NiTeO4 in P21/c, no. 14, neutral vacant Ni site (Va_{Ni}) by r2SCAN+U → change of the net moment by a vacancy 0.00 μB
SnBi12O20 in I23, no. 197, In-on-Sn substitution (In_{Sn}) by r2SCAN, against HSE06's band edges → defect's acceptor level, above the valence-band top 0.47 eV, defect's deepest level, from the nearer band edge 0.47 eV, peak of the defect's emission 2.26 eV, defect's classical barrier to capture 1.62 eV
YNi2Al3 in Cmcm by DFT (r2SCAN) → net moment 0.00 μB/atom
Cu6ZnGe in Pmm2, interstitial H by DFT (r2SCAN) → binding energy of one added H atom -0.66 eV, volume that one added H atom takes up 3.3 Å³, change of the cell's net moment with one H atom added 0.00 μB